Simulation summary

Sb<sub>2</sub>TeSe<sub>2</sub> in R-3m (treated as non-magnetic) was studied in r2SCAN+rVV10, where its ρ equals 6.04 g/cm^3 and its cohesive energy equals 2.93 eV/atom.

Within r2SCAN+rVV10, Nb4O5 in P42/nmc is found to have a ρ of 7.07 g/cm^3, an energy above the lowest-energy combination of other phases of -4 meV per atom and a cohesive energy of 7.05 eV/atom.

Hf<sub>3</sub>In<sub>4</sub> in P4/mbm was studied in r2SCAN, where its ρ equals 10.16 g/cm^3, its energy above the lowest-energy combination of other phases equals 132 meV per atom, its cohesive energy equals 4.22 eV/atom and its Fermi-level density of states equals 0.70 per eV per atom.

Within r2SCAN+rVV10, CrHf<sub>3</sub>S<sub>8</sub> in R-3m is found to have a ρ of 5.41 g/cm^3, an energy above the lowest-energy combination of other phases of 92 meV per atom, a cohesive energy of 5.52 eV/atom and a Fermi-level density of states of 0.50 per eV per atom.

Within r2SCAN, ScInSe3 in Fddd is found to have a ρ of 5.15 g/cm^3, an energy above the lowest-energy combination of other phases of 68 meV per atom and a cohesive energy of 4.06 eV/atom.

Within r2SCAN+rVV10, ZnIn<sub>2</sub>SeS<sub>3</sub> in P2/m is found to have a ρ of 4.70 g/cm^3, an energy above the lowest-energy combination of other phases of 13 meV per atom and a cohesive energy of 3.50 eV/atom.

Sr<sub>4</sub>SnO<sub>6</sub> in R-3c was studied in r2SCAN, where its ρ equals 5.51 g/cm^3, its energy above the lowest-energy combination of other phases equals 25 meV per atom and its cohesive energy equals 5.24 eV/atom.

Within r2SCAN, Ti<sub>3</sub>Tc<sub>2</sub>Zn in P4/mmm is found to have a ρ of 7.43 g/cm^3, an energy above the lowest-energy combination of other phases of 2 meV per atom, a cohesive energy of 5.15 eV/atom and a Fermi-level density of states of 0.74 per eV per atom.

Within r2SCAN, sulvanite Cu<sub>3</sub>VS<sub>4</sub> in P-43m is found to have a ρ of 3.95 g/cm^3, an energy above the lowest-energy combination of other phases of -121 meV per atom and a cohesive energy of 4.23 eV/atom. As measured, Cu3VS4 (P-43m) has a density of 3.92 g/cm³ (sulvanite, calculated from unit cell, X-ray).

Within r2SCAN, Ca<sub>4</sub>Zr<sub>4</sub>Ge<sub>7</sub>RuO<sub>28</sub> in P1 is found to have a ρ of 4.42 g/cm^3, an energy above the lowest-energy combination of other phases of 48 meV per atom and a cohesive energy of 5.86 eV/atom.

ZnTe in F-43m was studied in r2SCAN+rVV10, where its ρ equals 5.70 g/cm^3, its energy above the lowest-energy combination of other phases equals -363 meV per atom and its cohesive energy equals 2.63 eV/atom. In experiments on ZnTe (F-43m), the density is 5.51 g/cm³ (cubic, 298 K) and the cohesive energy is 104.6 kcal/mol (atomization energy per formula unit).

Within r2SCAN+rVV10, ScIn<sub>3</sub>S<sub>6</sub> in I4<sub>1</sub>/amd is found to have a ρ of 4.13 g/cm^3, an energy above the lowest-energy combination of other phases of 26 meV per atom and a cohesive energy of 4.17 eV/atom.

Within r2SCAN, Sc7Pt2S2 in C2/m is found to have a ρ of 5.62 g/cm^3, an energy above the lowest-energy combination of other phases of 88 meV per atom, a cohesive energy of 5.39 eV/atom and a Fermi-level density of states of 0.67 per eV per atom.

HfTaSe in P4/nmm was studied in r2SCAN+D4, where its ρ equals 12.02 g/cm^3, its energy above the lowest-energy combination of other phases equals 434 meV per atom and its Fermi-level density of states equals 0.67 per eV per atom.

AlHf<sub>3</sub>N<sub>2</sub> in P6<sub>3</sub>/mmc was studied in r2SCAN, where its ρ equals 11.47 g/cm^3, its energy above the lowest-energy combination of other phases equals 31 meV per atom, its cohesive energy equals 6.79 eV/atom and its Fermi-level density of states equals 0.28 per eV per atom.

Within r2SCAN, GdPaAs<sub>2</sub> in P4/mmm is found to have a ρ of 8.94 g/cm^3, an energy above the lowest-energy combination of other phases of 3 meV per atom, a cohesive energy of 5.51 eV/atom and a Fermi-level density of states of 0.62 per eV per atom.

Within r2SCAN+rVV10, Ni<sub>3</sub>Bi<sub>2</sub>S<sub>2</sub> in I2<sub>1</sub>3 is found to have a ρ of 8.72 g/cm^3, an energy above the lowest-energy combination of other phases of -21 meV per atom, a cohesive energy of 4.05 eV/atom and a Fermi-level density of states of 0.24 per eV per atom. In experiments on Ni3Bi2S2 (parkerite, Pmc21), the density is 8.4 g/cm³.

Na<sub>2</sub>ThSe<sub>3</sub> in C2/m was studied in r2SCAN+rVV10, where its ρ equals 5.30 g/cm^3, its energy above the lowest-energy combination of other phases equals -116 meV per atom and its cohesive energy equals 4.55 eV/atom.

Er2SbCl2 in P-3m1 was studied in r2SCAN+D4, where its ρ equals 6.44 g/cm^3, its energy above the lowest-energy combination of other phases equals 86 meV per atom and its Fermi-level density of states equals 0.29 per eV per atom.

CeGa2Al2 in I4/mmm was studied in r2SCAN, where its ρ equals 5.60 g/cm^3, its energy above the lowest-energy combination of other phases equals -58 meV per atom, its cohesive energy equals 3.88 eV/atom and its Fermi-level density of states equals 0.54 per eV per atom.

Within r2SCAN, Y<sub>11</sub>Ta<sub>5</sub>O<sub>28</sub> in C2/m is found to have a ρ of 6.81 g/cm^3, an energy above the lowest-energy combination of other phases of 28 meV per atom and a cohesive energy of 7.37 eV/atom.

Zn<sub>2</sub>GaVN<sub>4</sub> in I-4 was studied in r2SCAN, where its ρ equals 5.60 g/cm^3 and its cohesive energy equals 4.30 eV/atom.

delta-LiV<sub>2</sub>O<sub>5</sub> was studied in r2SCAN, where its ρ equals 3.16 g/cm^3, its energy above the lowest-energy combination of other phases equals 37 meV per atom and its cohesive energy equals 5.70 eV/atom.

Sc<sub>3</sub>TaN<sub>4</sub> in Pm-3m was studied in r2SCAN, where its ρ equals 7.04 g/cm^3, its energy above the lowest-energy combination of other phases equals 56 meV per atom, its cohesive energy equals 6.87 eV/atom and its Fermi-level density of states equals 0.20 per eV per atom.